Calculated properties

GaSb (F-43m), under a constant hydrostatic tension of 2 GPa, in shear on (111) along [11-2], other stresses relaxed, stress and strain counted from the hydrostatic state | r2SCAN | Ga-Sb bond length (most elongated bond of this type) under a shear strain of 17.5%: 2.727 angstrom | Ga-Sb bond length (most elongated bond of this type) under a shear strain of 21%: 2.739 angstrom | Ga-Sb bond length (most elongated bond of this type) under a shear strain of 24.5%: 2.751 angstrom | Ga-Sb bond length (most elongated bond of this type) under a shear strain of 28%: 2.763 angstrom | Ga-Sb bond length (most elongated bond of this type) under a shear strain of 31.5%: 2.774 angstrom | Ga-Sb bond length (most elongated bond of this type) under a shear strain of 35%: 2.786 angstrom
zinc-blende SiC, scandium dopant on a silicon site, energetically preferred configuration in each charge state | r2SCAN (remark: not checked against measurements) | V_rel (q = 0): 9.4 Å^3 | biaxial strain coefficient of the formation energy, (001) plane, tensile strain positive, charge state q = 0: -180 meV/% | minimum ∂E_form/∂ε over orientations, uniaxial tension along [110] with lateral relaxation, charge state 0: -97 meV/% | dE_f/dε for uniaxial stress ∥ [110] (ε > 0 in tension, q = 0, max. over orientations): -94 meV/%
a 4-atom Mn cluster on bare ZrN(100), unreacted with the surface | PBEsol (remark: the same calculation in r2SCAN+rVV10 missed its lab check) | energy change on going from the flat-lying to the heaped or upright form: 0.17 eV
the reaction Si2Cl6* → 2 SiCl3* on Co/Si-terminated CoSi(100) precovered with 0.6 iPr-dad per nm², 1.56 nm² cell, iPr-dad: 1,4-diisopropyl-1,4-diazabutadiene | harmonic transition-state theory on optB88-vdW//rev-vdW-DF2 (remark: the same calculation in rev-vdW-DF2 missed its lab check on clean surfaces' barriers; the saddle is mainly another motion than the bond's breaking; may be too fast, as any rise to the separated fragments isn't counted; further bonds break past the saddle) | log10 of the reactive sticking coefficient at 300 °C, neglecting site blocking by the layer: 0.0
α-cristobalite SiO2(101) at a hydroxyl coverage of 4.9 nm⁻² (one OH per silanol Si), reaction O-SiHCl2* + NH3 → O-SiCl2(NH2)* + H2 (co-reactant's ligand exchange; following O-H* + SiHCl3 → O-SiHCl2* + HCl; the grafted Si is bonded to one O of the surface), A_cell = 1.63 nm² | HSE06-D3(BJ)//r2SCAN+rVV10 | calculated pre-reaction bandgap of the thin slab with surface states included: 7.79 eV | vacuum-aligned highest occupied eigenvalue of the initial slab: -9.01 eV | energy of the slab's lowest unoccupied state relative to the vacuum level before reaction: -1.22 eV | calculated E_gap (thin slab, incl. surface states, TS): 6.46 eV | calculated thin-slab band gap including surface states after the reaction and removal of any gaseous product: 7.12 eV | ε_HOMO of the product slab relative to the vacuum level after removal of any volatile product: -8.41 eV
rearrangement of Hf(NH2)Br4* into Hf(HBr)(NH)Br3* on the Hf/N termination of HfN(100) | harmonic transition-state theory on optB88-vdW//rev-vdW-DF2 (remark: the same calculation in rev-vdW-DF2 missed its lab check on barriers) | log₁₀ of the forward rate constant kf (s⁻¹) at 200 °C: -3.4 | log₁₀ of the forward rate constant kf (s⁻¹) at 300 °C: -0.3 | log₁₀ of the forward rate constant kf (s⁻¹) at 400 °C: 1.9 | log10(k_rev/s⁻¹) at 300 °C: 12.3
amorphous In-Ga oxide (In:Ga = 2:1), O atom (bonded to 1 In and 2 Ga; 3.04 Å from the defect) at interstitial H (charge -1; as H on metal; nearest metals In at 1.9 Å, In at 1.9 Å, Ga at 2.3 Å, In at 3.2 Å and Ga at 3.3 Å) | r2SCAN (remark: such values missed their lab check; a learned potential made the glass; usually not the lowest form at this charge) | electric quadrupole coupling constant C_Q of the O-17 nucleus: 3.37 MHz | electric-field-gradient (EFG) asymmetry η: 0.63
SiH2(NHtBu)2 adsorbed on GaN(0001), with NH2 on three in four of the top Ga atoms and NH3 on the rest, non-dissociative adsorption, θ = 0.95 nm⁻² | r2SCAN+rVV10 (remark: the slab has an unscreened polarization field) | net Bader charge of the adsorbate: -0.02 e | vacuum energy level shift on adsorption: -0.04 eV
a-InGaZnO (In:Ga:Zn = 2:1:3), O atom (bonded to 3 Zn; to 4 Zn without the defect; 1.66 Å from the defect) at interstitial H (charge -1; as a hydroxyl; nearest metals Zn at 2.3 Å, Zn at 2.3 Å, Zn at 2.5 Å, Zn at 2.6 Å and Zn at 2.8 Å) | r2SCAN (remark: such values missed their lab check; a learned potential made the glass; metals trap two of the electrons, and in HSE06 such forms are almost never as stable as charge +1; includes a lasting rearrangement of the glass) | electric quadrupole coupling constant C_Q of the O-17 nucleus: 3.67 MHz | electric-field-gradient (EFG) asymmetry η: 0.05
single W adatom on the Al_0.75Mn_0.25 top layer of Al(111) | PBEsol (remark: not checked against measurements; the adatom is metastable, as it's lower once it enters or rearranges the surface; the adatom is partly embedded, or the surface buckles under it; the added element's arrangement is assumed) | exchange diffusion barrier with a surface atom: 0.208 eV
wurtzite ZnO (P63mc), Tc on Zn's site, in its lowest form at each charge | HSE06 (remark: the spin is unsure; not checked against measurements) | thermodynamic transition level ε(+3/+2) relative to the valence band maximum at a hydrostatic volumetric strain of -1.5%: 1.200 eV | thermodynamic transition level ε(+3/+2) relative to the valence band maximum at a hydrostatic volumetric strain of +1.5%: 1.365 eV | thermodynamic transition level ε(+3/+2) relative to the valence band maximum under -2% biaxial strain in the (001) plane: 1.145 eV | thermodynamic transition level ε(+3/+2) relative to the valence band maximum under +2% biaxial strain in the (001) plane: 1.462 eV | ε(+3/+2) − E_VBM for the lowest-energy orientation under [100] uniaxial stress at -1% strain: 1.240 eV | ε(+3/+2) − E_VBM for the lowest-energy orientation under [100] uniaxial stress at +1% strain: 1.287 eV
gaseous GeClI3, name: chlorotriiodogermane | binary-encounter-Bethe (BEB) theory on G0W0 levels//ωB97X-D3(BJ) (remark: not checked against measurements) | total electron impact ionisation cross-section at 10 eV: 0.0220 Å² | total electron impact ionisation cross-section at 12 eV: 2.00 Å² | total electron impact ionisation cross-section at 15 eV: 6.27 Å² | total electron impact ionisation cross-section at 20 eV: 12.2 Å² | total electron impact ionisation cross-section at 30 eV: 19.0 Å² | total electron impact ionisation cross-section at 50 eV: 22.8 Å²
monoclinic ZrO2, complex formed by a silicon dopant on a zirconium site and a strontium dopant on a zirconium site, charge -2, C1 symmetry, local vibrational mode: the highest of 3, mainly a stretch of O-Si | HSE06 at r2SCAN's lattice (remark: its lab check passed, but had no case like this; the structure may be metastable in r2SCAN) | ω_harm: 992 cm⁻¹
a-InGaZnO (In:Ga:Zn = 3:1:2), In atom (bonded to 5 O and 1 H; to 6 O without the defect; 2.07 Å from the defect) at an O vacancy holding one H (charge -1; as H on metal; the missing O was bonded to 1 In, 1 Ga and 2 Zn; nearest metals Ga at 2.0 Å, Zn at 2.1 Å, Zn at 2.1 Å, In at 2.5 Å and Ga at 3.3 Å) | LAK on r2SCAN geometries (remark: such values missed their lab check, which had only other elements; a learned potential made the glass; it may ionize in a larger cell; metals trap two of the electrons, and in HSE06 such forms are almost never as stable as charge +1) | indium-115 quadrupolar coupling C_Q: -160 MHz
interstitial O near the interface of amorphous Al2O3 on monolayer MoS2, 2.1 Å into the amorphous Al2O3 from interface 1, bonded to 1 Al + 1 O at charge +2, bonded to 2 Al + 1 H at charge -2 | HSE06+D3(BJ) (remark: one site in one model; one charge is only metastable; the glass itself may hold the carrier; its depth differs with its charge; this method missed its lab check) | energy separation from the monolayer MoS2 VBM up to the (+1/0) transition level: -0.17 eV | (+1/0) charge transition level relative to the monolayer MoS2 CBM, measured downward: 2.29 eV | (+1/0) charge transition level above the VBM of amorphous Al2O3: 0.46 eV | energy from the +1/0 transition level up to the amorphous Al2O3 CBM: 4.98 eV
diamond cubic Si (Fd-3m), S on Si's site next to S on Si's site, net spin 1 μB at charge +1 and 0 μB at charge 0 | HISS (remark: depends on the cell's size; such barriers missed their lab check, and real ones can be far lower) | electron capture barrier from Marcus theory (initial charge state +1): 0.15 eV
interstitial H near SiO2 on Si-strained Si0.75Ge0.25(001), 0.9 Å into the amorphous SiO2 from interface 2, bonded to 1 O at charge +1, bonded to 1 Si at charge -1, Fermi level at the VBM of Si0.75Ge0.25, against H2 molecules | HSE06 (remark: one site in one model; a lower state of another sort isn't counted; not checked against measurements) | E_form(q = -1): 2.00 eV
vacancy of O at the head-to-tail 90° domain wall on (011) in polar orthorhombic (Pca21) Hf0.5Zr0.5O2, a twin that exchanges b and c, by the operation (a,c,b), cations ordered in planes that alternate along a, charge 0, defect at (0.25, 0.75, 0.75) of the non-polar parent's cell, 3-fold O site, one defect per 75 Å² of wall | r2SCAN on r2SCAN+rVV10 geometries (remark: not checked against measurements; the wall slides freely from some places) | E_bind (defect–wall, positive when attractive): 0.249 eV
one V adatom on a θ-TaN(0001) slab whose next N layer is wholly NH | rev-vdW-DF2 (remark: the same calculation in r2SCAN+rVV10 missed its lab check on barriers; an idealized termination) | ΔE_hop, easy direction: 1.731 eV
β-Ga2O3 (C2/m), Ca on Ga's site next to In on Ga's site, charge +1, spin 1, on the Ga site with 6 O at a mean 2.00 Å and the Ga site with 6 O at a mean 2.00 Å, about C1 symmetry, nucleus: Ga with 6 O at 1.92 to 2.08 Å, 2.08 Å from the atom with the most spin | DD-PBE0 on HSE06 geometries | ⁶⁹Ga quadrupole coupling constant: 18.7 MHz | spin density integrated over the atom's Voronoi cell: -0.005 electrons
CH3CNCH3(ads) → CH3CNCH2(ads) + H(ads) on Al/Cu-terminated θ-CuAl2(101) | optB88-vdW//rev-vdW-DF2 (remark: not checked against measurements) | surface reaction energy ΔE, each adsorbate in its own cell: 0.47 eV
amorphous In-Ga-Zn oxide (In:Ga:Zn = 3:1:1), In atom (bonded to 5 O; 3.61 Å from the defect) at an O vacancy with one H 2.9 Å away (charge -1; as H on metal; the missing O was bonded to 2 In, 1 Ga and 1 Zn; the metals nearest to the vacant site are In at 1.4 Å, Ga at 1.7 Å, In at 2.5 Å, Zn at 2.5 Å and In at 3.6 Å) | r2SCAN (remark: such values missed their lab check, which had only other elements; a learned potential made the glass; metals trap two of the electrons, and in HSE06 such forms are almost never as stable as charge +1) | indium-115 quadrupolar coupling C_Q: -255 MHz | electric-field-gradient (EFG) asymmetry η: 0.63
second transition state in the aqueous cleavage of the Si-N bond of SiF2-NH in the ring SiF2NH(SiH2NH)3 (a cluster model of silicon nitride) by F⁻, 3 further explicit waters, etchant at 1 mol/L, associative path; at this point: H transfer | ωB97M-V/SMD//B3LYP-D4 | bond order (Wiberg) of the Si–N linkage to the departing fragment: 0.74 | IAO partial charge of the central Si: 1.84 e | IAO charge q(N) of the leaving atom: -1.19 e
Ir in place of one Si atom 4.6 Å below the Si/Ti-terminated C54-TiSi2(131) surface, axes a < b < c | rev-vdW-DF2 (remark: this method missed its lab check on pure metals) | E_sub (Ir replacing Si, solid Ir and Si as references): 1.00 eV
2H-WSe2 (P63/mmc), Ta on W's site next to interstitial H, 2H polytype, at the measured lattice, charge 0, C2v symmetry | RPBE | ⟨d(H–W)⟩ over 2 W neighbors of the defect H: 1.897 angstrom
gaseous MoF5Cl, name: chloropentafluoromolybdenum | binary-encounter-Bethe (BEB) theory on G0W0 levels//ωB97X-D3(BJ) (remark: not checked against measurements) | k_ion (Maxwellian electrons, kBT = 2 eV): 5.5e-17 m³/s | k_ion (Maxwellian electrons, kBT = 3 eV): 7.9e-16 m³/s | k_ion (Maxwellian electrons, kBT = 5 eV): 8.1e-15 m³/s | k_ion (Maxwellian electrons, kBT = 10 eV): 5.9e-14 m³/s
MgZnO2 (Pmc2₁) with 12.5% Ga substitution for Mg (2.6×10²¹ cm⁻³), atomically ordered alloy, neutral dopants on a regular lattice, r2SCAN cell of the dopant-free crystal, SOC off | HSE06 on r2SCAN geometries (remark: this method missed its lab check) | EF relative to the VB edge: 5.067 eV | energy upshift ΔE of the fundamental absorption edge: 1.251 eV | optical m* for n-type carriers: 0.552 m_0 | intraband plasma frequency: 2.57 eV
CH3CH(CH3)OH* → CH3C(CH3)OH* + H* on Mo(110) precovered with 5.3 Br/nm², slab cell with a surface area of 1.12 nm² | optB88-vdW//rev-vdW-DF2 (remark: the same calculation in rev-vdW-DF2 missed its lab check on clean surfaces' barriers; the layer rearranges into a higher form than its reference, and a lower one may exist) | activation barrier relative to the adsorbed reactant: 1.45 eV | transition-state energy relative to the gas-phase reactant: 0.56 eV | ETS(covered) − ETS(clean), both relative to the gas phase: 0.68 eV
P diffusion along the (11-22)[1-100] symmetric tilt grain boundary in hcp Ru | PBEsol (remark: the same calculation in r2SCAN missed its lab check) | total activation energy for diffusion along [1-100]: 3.62 eV | total activation energy for diffusion along [11-2-3]: 3.05 eV | minimum activation energy over directions, referenced to bulk diffusion: -0.91 eV | lowest grain-boundary diffusion activation energy relative to bulk, including the segregation energy: -1.53 eV
IrAl (Pm-3m, no. 221), silicon diffusion by exchange with a vacancy, replacing iridium, with an iridium-site vacancy as its partner | r2SCAN (remark: not checked against measurements; the ideal crystal is unstable in this method) | solute–vacancy binding energy (positive = attractive): 0.14 eV
gaseous SnMe3, name: trimethyltin | binary-encounter-Bethe (BEB) theory on G0W0 levels//ωB97X-D3(BJ) (remark: this method missed its lab check) | maximum total electron-impact ionization cross section: 14.7 Å²
one Ag atom inserted into an a-C:H network containing 36% hydrogen, defect charge -1, EF at mid-gap, mean over cells (lowest-energy site in each) | PBEsol on r2SCAN geometries (remark: not checked against measurements; the glass is a bond-switching model; the glass settled further in some cells) | solution energy referenced to bulk Ag: 3.00 eV | solution energy (atomic Ag reference): -0.09 eV